Computed values

Calculations on Hf3CN2 [C2/m] (-2% biaxial strain in the (001) plane) with AM05 yield an electronic DOS in a window of about ±0.4 eV centered on the Fermi energy of 0.239 states/eV per atom, a strain-induced change in total energy of 19.43 meV per atom and an average in-plane stress (tensile positive) of -14.10 GPa.
With DFT (PBEsol), we obtain for trigonal Ge2Si5C5 [#156] (pressurized to 1 GPa) an electronic DOS in a window of about ±0.4 eV centered on the Fermi energy of 0.206 states/eV per atom.
Calculations on cubic Si3P4 [#227] with DFT (PBE) (remark: doubtful) yield an electronic DOS in a window of about ±0.4 eV centered on the Fermi energy of 0.331 states/eV per atom.
With DFT (PBE), we obtain for Ni10Zn3Si3 [Amm2] an electronic DOS in a window of about ±0.4 eV centered on the Fermi energy of 0.508 states/eV per atom.
With MS2, we obtain for W5Mo2N7 [P-6m2] (+2% uniaxial strain along [0001]) an electronic DOS in a window of about ±0.4 eV centered on the Fermi energy of 0.528 states/eV per atom.
With WC, we obtain for orthorhombic tungsten molybdenum silicide (WMoSi4) [#67] ((010) plane strained biaxially by +2%, remaining dimensions unchanged) an electronic DOS in a window of about ±0.4 eV centered on the Fermi energy of 0.125 states/eV per atom.
With DFT (PBE), we obtain for Nb5MoN6 [Amm2] (+2% uniaxial strain along [010], other dimensions held) an electronic DOS in a window of about ±0.4 eV centered on the Fermi energy of 0.242 states/eV per atom, a strain-induced change in total energy of 7.117 meV per atom and a uniaxial stress σ (positive in tension) of 10.90 GPa.
With DFT (r2SCAN), we obtain for monoclinic hafnium zirconium tantalum oxide (HfZrTa2O8) [#6] (under uniaxial strain of -4.5% in the [100] direction) an electronic DOS in a window of about ±0.4 eV centered on the Fermi energy of 0.386 states/eV per atom, a strain-induced change in total energy of 16.82 meV per atom and a uniaxial stress σ (positive in tension) of -10.83 GPa.
With DFT (PBEsol), we obtain for monoclinic tungsten molybdenum silicide (W3MoSi8) [#12] ([100] axis strained by -2.25%, remaining dimensions unchanged) an electronic DOS in a window of about ±0.4 eV centered on the Fermi energy of 0.118 states/eV per atom, a strain-induced change in total energy of 10.97 meV per atom and a uniaxial stress σ (positive in tension) of -11.85 GPa.
Calculations on trigonal Al8NAs4Sb3 [#156] (pressurized to 0.5 GPa) with DFT (LDA) yield an electronic DOS in a window of about ±0.4 eV centered on the Fermi energy of 0.085 states/eV per atom.
With DFT (r2SCAN), we obtain for monoclinic hafnium niobium nitride (HfNbN2) [#12] (ordered, space group R-3m) an electronic DOS in a window of about ±0.4 eV centered on the Fermi energy of 0.323 states/eV per atom.
Calculations on monoclinic Si3C2Ge [#8] with DFT (PBE) yield an electronic DOS in a window of about ±0.4 eV centered on the Fermi energy of 0.145 states/eV per atom.
With DFT (PBEsol), we obtain for tetragonal MnPt5Ni6 intermetallic [#123] an electronic DOS in a window of about ±0.4 eV centered on the Fermi energy of 1.456 states/eV per atom, a degree of spin polarisation around EF of -21.48 % and a largest on-site spin moment of 3.319 μB.
With DFT (PBE), we obtain for trigonal molybdenum zirconium nitride (Mo2ZrN3) [#164] (-2% equibiaxial strain in (0001)) an electronic DOS in a window of about ±0.4 eV centered on the Fermi energy of 0.535 states/eV per atom, a strain-induced change in total energy of 16.01 meV per atom and an average in-plane stress (tensile positive) of -12.30 GPa.
Calculations on tetragonal Zr2NbSiO8 [#115] (using the NbZr2TiO8 cell parameters) with DFT (PBE) (remark: doubtful) yield an electronic DOS in a window of about ±0.4 eV centered on the Fermi energy of 0.215 states/eV per atom.
Calculations on trigonal hafnium titanium selenide (HfTi4Se10) [#164] ((0001) plane strained biaxially by +2.4%, remaining dimensions unchanged) with PBE+D3(BJ) yield an electronic DOS in a window of about ±0.4 eV centered on the Fermi energy of 0.294 states/eV per atom, a strain-induced change in total energy of 9.883 meV per atom and an average in-plane stress (tensile positive) of 3.118 GPa.
Calculations on rhombohedral lithium iron tin germanide (LiFe6SnGe3) [#160] ((0001) plane strained biaxially by -2.4%, remaining dimensions unchanged) with DFT (PBE) yield an electronic DOS in a window of about ±0.4 eV centered on the Fermi energy of 0.771 states/eV per atom, a degree of spin polarisation around EF of -42.97 %, a largest on-site spin moment of 1.861 μB, a strain-induced change in total energy of 15.79 meV per atom and an average in-plane stress (tensile positive) of -7.259 GPa.
Calculations on tetragonal Mo2W2GeSi7 [#99] ((001) plane strained biaxially by +2.4%, remaining dimensions unchanged) with revTPSS yield an electronic DOS in a window of about ±0.4 eV centered on the Fermi energy of 0.124 states/eV per atom.
Calculations on orthorhombic tantalum niobium oxide (TaNbO4) [#47] (under uniaxial strain of +2.4% in the [010] direction) with LAK yield an electronic DOS in a window of about ±0.4 eV centered on the Fermi energy of 0.332 states/eV per atom.
Calculations on Y-123 (Cu3Ba2YO7) (-1% equibiaxial strain in (001)) with DFT (r2SCAN) yield an electronic DOS in a window of about ±0.4 eV centered on the Fermi energy of 0.231 states/eV per atom, a strain-induced change in total energy of 2.718 meV per atom and an average in-plane stress (tensile positive) of -3.365 GPa.
With DFT (PBE), we obtain for trigonal tantalum molybdenum rhenium sulfide (TaMo2ReS8) [#156] an electronic DOS in a window of about ±0.4 eV centered on the Fermi energy of 0.369 states/eV per atom, a degree of spin polarisation around EF of 6.00 % and a largest on-site spin moment of 0.217 μB.
With DFT (r2SCAN), we obtain for hexagonal niobium tungsten carbide (NbW2C3) [#194] (remark: doubtful) an electronic DOS in a window of about ±0.4 eV centered on the Fermi energy of 0.282 states/eV per atom.
Calculations on trigonal Hf4S5SeTe2 [#156] with DFT (LDA) yield an electronic DOS in a window of about ±0.4 eV centered on the Fermi energy of 0.405 states/eV per atom.
Calculations on Si7C3Ge4 [R3m] (-3% biaxial strain in the (0001) plane) with DFT (LDA) yield an electronic DOS in a window of about ±0.4 eV centered on the Fermi energy of 0.188 states/eV per atom.
With DFT (LDA), we obtain for NbSTe [P-3m1] (on the lattice of MoSTe) (remark: doubtful) an electronic DOS in a window of about ±0.4 eV centered on the Fermi energy of 0.796 states/eV per atom.
With DFT (PBEsol), we obtain for spinel-type AlFe2O4 (+2.4% shear deformation between [001] and [110]) an electronic DOS in a window of about ±0.4 eV centered on the Fermi energy of 0.431 states/eV per atom, a largest on-site spin moment of 3.800 μB, a strain-induced change in total energy of 1.388 meV per atom and a σ_shear of 1.793 GPa.
Calculations on tetragonal manganese platinum nitride (Mn3PtN) [#115] (-2.4% equibiaxial strain in (001)) with DFT (LDA) yield an electronic DOS in a window of about ±0.4 eV centered on the Fermi energy of 0.967 states/eV per atom and a largest on-site spin moment of 2.379 μB.
With GFN1-xTB (tight binding), we obtain for trigonal tungsten molybdenum rhenium sulfide (W2MoReS8) [#156] (+1.5% shear deformation between [1-100] and [0001]) (remark: doubtful: it relaxed to a cell whose proportions differ from the given one's by over 8%) an electronic DOS in a window of about ±0.4 eV centered on the Fermi energy of 0.239 states/eV per atom, a strain-induced change in total energy of 0.098 meV per atom and a σ_shear of 0.122 GPa.
With DFT (PBE), we obtain for monoclinic rhenium molybdenum oxide (ReMoO5) [#9] (pressurized to 2 GPa) (remark: doubtful: the average over energy may be far from the value at the Fermi level itself, and can even change the other way) an electronic DOS in a window of about ±0.4 eV centered on the Fermi energy of 0.366 states/eV per atom.
Calculations on MnFe2Pd2Ni7 [Pmm2] (+0.8% uniaxial strain along [010]) with TPSS yield an electronic DOS in a window of about ±0.4 eV centered on the Fermi energy of 0.709 states/eV per atom, a degree of spin polarisation around EF of -47.01 % and a largest on-site spin moment of 3.628 μB.
With AM05, we obtain for monoclinic Ti7HfSi7Ge [#6] an electronic DOS in a window of about ±0.4 eV centered on the Fermi energy of 0.408 states/eV per atom.
With DFT (PBE), we obtain for orthorhombic indium copper oxide (InCuO) [#67] an electronic DOS in a window of about ±0.4 eV centered on the Fermi energy of 0.141 states/eV per atom.